α-quartz SiO2(0001) with 9.7 geminal silanols per nm², etch step (*O)2SiF2 + MeOH(g) → (*O)SiF2(OCH3) + *OH (MeOH breaking the Si-O back bond), 1.44 nm² cell / HSE06-D3(BJ)//r2SCAN+rVV10 (remark: not checked against measurements) / adsorption energy before reaction (negative if bound) -0.77 eV / reaction energy (from the separated reactants to the product) -0.18 eV
clean Si(001)-(2×1), reaction AsH3(g) → AsH2* + H* (dissociative adsorption; AsH2 goes to the Ga atom and H to the Si atom) at the two atoms of one dimer (bare Si and bare Ga), 2.36 nm² supercell / RPBE//r2SCAN+rVV10 (remark: not checked against measurements; the adsorbed state is at another site) / adsorption energy before reaction (negative if bound) -0.37 eV
amorphous Al₂O₃ surface with an F coverage of 7.2 nm⁻², ligand transfer F* + AlH(CH3)2 → H* + AlF(CH3)2, which hands H to a top Al atom (originally bonded to 2 O and 2 F), 1.11 nm² supercell / r2SCAN+rVV10 (remark: not checked against measurements; one patch of a glass that a learned potential made; the surface is metastable, as it has a lower form) / adsorption energy before reaction (negative if bound) -1.87 eV / reaction energy (from the separated reactants to the separated products) -0.14 eV
AlN(101̄0) with NH₂ on every surface Al and H on every surface N, one per atom, reaction N-AlMe2* + NH3 → N-AlMe(NH2)* + CH4 (co-reactant's ligand exchange; following N-H* + AlMe3 → N-AlMe2* + CH4; the grafted Al is bonded to one N and one NH2 of the surface), 0.93 nm² supercell / r2SCAN+rVV10 (remark: not checked against measurements) / adsorption energy before reaction (negative if bound) -0.39 eV / reaction energy (from the separated reactants to the separated products) -0.51 eV / reaction energy (from the separated reactants to the separated products, at the best site found) -1.16 eV / reaction energy (from the separated reactants to the adsorbed products, before desorption) -0.73 eV / desorption energy of the gaseous product 0.22 eV
clean TiC(100) surface, etch step HF(g) → F (on 1 Ti) + H (on 1 C) (HF breaking its H-F bond), 1.21 nm² supercell / r2SCAN+rVV10 (remark: not checked against measurements) / adsorption energy before reaction (negative if bound) -0.56 eV / reaction energy (from the separated reactants to the product) -1.28 eV
Si(110), with one H on each top Si atom, etch step (*Si)(*SiH)2SiF + H2O(g) → (*Si)(*SiH)SiF(OH) + *SiH2 (H2O breaking the Si-Si chain bond), 1.25 nm² cell / RPBE//r2SCAN+rVV10 (remark: not checked against measurements) / adsorption energy before reaction (negative if bound) 0.00 eV / reaction energy (from the separated reactants to the product) 0.69 eV
uncovered Ru(0001) surface, reaction W(CO)6 → W(CO)5* + CO* (dissociative adsorption), 1.01 nm² supercell / RPBE//r2SCAN+rVV10 (remark: not checked against measurements) / adsorption energy before reaction (negative if bound) -0.80 eV / reaction energy (from the separated reactants to the product) -1.28 eV / reaction energy (from the separated reactants to the product, at the best site found) -1.52 eV
β-Si₃N₄(0001) with a mixed termination of 6.0 OH nm⁻² and 6.0 NH nm⁻², etch step (*N)2(*NH)Si(OH) + H2O(g) → (*N)2Si(OH)2···*NH2 (H2O adding across the Si-N back bond (to *NH)), cell area 1.50 nm² / HSE06-D3(BJ)//r2SCAN+rVV10 with a ωB97M-V cluster correction (remark: not checked against measurements; the surface is metastable, as it has a lower form) / adsorption energy before reaction (negative if bound) -0.56 eV / reaction energy (from the separated reactants to the product) 0.99 eV
pristine (101̄0) facet of hexagonal wurtzite ZnO, etch step CH3F(g) → CH3 (on 1 O) + F (on 2 Zn) (CH3F breaking its C-F bond), cell area 1.34 nm² / r2SCAN+rVV10 (remark: not checked against measurements) / adsorption energy before reaction (negative if bound) -0.62 eV / reaction energy (from the separated reactants to the product) -1.59 eV
hydrogen-passivated (2×1) reconstruction of the germanium (001) surface, outside the reaction site, reaction Si3H8(g) → SiH(SiH3)2* + H* (dissociative adsorption) at the two atoms of one dimer (bare Ge and bare Ge), 2.56 nm² supercell / HSE06-D3(BJ)//r2SCAN+rVV10 with a ωB97M-V cluster correction (remark: not checked against measurements) / adsorption energy before reaction (negative if bound) -0.77 eV / reaction energy (from the separated reactants to the product) -2.17 eV
clean Ge(001)-2×1, reaction BH3(g) → BH2* + H* (dissociative adsorption; BH2 goes to the Ge atom and H to the Sn atom) at neighbouring atoms of two dimers in one row (bare Ge and bare Sn), 2.56 nm² cell / rev-vdW-DF2//r2SCAN+rVV10 (remark: not checked against measurements) / adsorption energy before reaction (negative if bound) -1.19 eV / reaction energy (from the separated reactants to the product) -0.50 eV / reaction energy (from the separated reactants to the product, at the best site found) -1.07 eV
hydroxyl-covered β-Ga₂O₃(010) surface bearing 5.8 terminal and 5.8 bridging OH groups nm⁻², reaction O-H* + TiCl4 → O-TiCl3* + HCl (first ligand exchange), 1.37 nm² supercell / rev-vdW-DF2//r2SCAN+rVV10 (remark: not checked against measurements) / adsorption energy before reaction (negative if bound) -1.50 eV / reaction energy (from the separated reactants to the separated products, at the best site found) -1.06 eV
β-ZrF4(100), ligand transfer F* + Si(CH3)3(NMe2) → NMe2* + SiF(CH3)3, which hands NMe2 to a top Zr atom (originally bonded to 6 F), 1.54 nm² cell / HSE06-D3(BJ)//r2SCAN+rVV10 (remark: not checked against measurements) / adsorption energy before reaction (negative if bound) -1.56 eV / reaction energy (from the separated reactants to the separated products) -0.35 eV / reaction energy (from the separated reactants to the adsorbed products, before desorption) -1.12 eV / desorption energy of the gaseous product 0.77 eV
uncovered Co(0001) surface, reaction MoOCl4 → MoOCl3* + Cl* (dissociative adsorption), 0.84 nm² supercell / rev-vdW-DF2//r2SCAN+rVV10 (remark: not checked against measurements) / adsorption energy before reaction (negative if bound) -3.49 eV / reaction energy (from the separated reactants to the product) -3.88 eV / reaction energy (from the separated reactants to the product, at the best site found) -4.03 eV
5-coordinate surface site on α-AlF₃(011̄2), ligand transfer F* + SiCl4 → Cl* + SiFCl3, which hands Cl to a top Al atom (originally bonded to 5 F), 1.92 nm² supercell / RPBE//r2SCAN+rVV10 (remark: not checked against measurements) / adsorption energy before reaction (negative if bound) 0.39 eV / reaction energy (from the separated reactants to the adsorbed products, before desorption) 0.95 eV
Si₀.₅Ge₀.₅(100) 2×1 with a single Cl bonded to each dimer atom, etch step (*Ge)(*GeCl)(*Si)SiCl + HCl(g) → (*Ge)(*GeCl)SiCl2 + *SiH (HCl breaking the Si-Si back bond), 1.22 nm² supercell / ωB97M-V//r2SCAN+rVV10 (remark: not checked against measurements; one random arrangement of the alloy) / adsorption energy before reaction (negative if bound) -0.16 eV / reaction energy (from the separated reactants to the product) -0.20 eV
HfF₄ (100) with one HfF₄ unit added, ligand transfer F* + Si(CH3)4 → CH3* + SiF(CH3)3, which hands CH3 to the added Hf atom (originally bonded to 6 F), 1.52 nm² supercell / r2SCAN+rVV10 (remark: not checked against measurements) / adsorption energy before reaction (negative if bound) -0.46 eV / reaction energy (from the separated reactants to the separated products) 0.73 eV / reaction energy (from the separated reactants to the adsorbed products, before desorption) -0.29 eV / desorption energy of the gaseous product 1.02 eV
H-terminated Si(001)-(2×1) with rebonded SB steps, reaction Cl(g) + H* → HCl(g) (abstraction by a radical) at a surface Si atom that is rebonded to a step, 4.73 nm² supercell / r2SCAN+rVV10 (remark: not checked against measurements; an electron probably moves on adsorption; the surface has already gained unpaired spins) / adsorption energy before reaction (negative if bound) -1.89 eV
clean α-MoO₃(010), ligand transfer O* + SO2Cl2 → O-SO2Cl* + Cl*, which hands Cl to a top Mo atom (originally bonded to 6 O), 1.29 nm² supercell / r2SCAN+rVV10 (remark: not checked against measurements; the slab may be too thin) / adsorption energy before reaction (negative if bound) -0.38 eV / reaction energy (from the separated reactants to the product) 0.37 eV
monoclinic HfO₂(1̄11) ALD starting surface with 2.3 terminal hydroxyls and 2.3 bridging hydroxyls (OH) per nm², reaction O-H* + Hf(MeCp)2Me(OMe) → O-Hf(MeCp)2(OMe)* + CH4 (first ligand exchange), 1.31 nm² supercell / HSE06-D3(BJ)//r2SCAN+rVV10 (remark: not checked against measurements) / adsorption energy before reaction (negative if bound) -1.84 eV / reaction energy (from the separated reactants to the separated products, at the best site found) -3.54 eV